DFT results

Formula; Space group; Theory; DOS within ~0.4 eV of E_F [states/eV per atom]
Zr4Nb4SiGe3; I4mm; r2SCAN meta-GGA; 0.454
Ti3WAl2; P4/mmm; optB86b-vdW; 0.742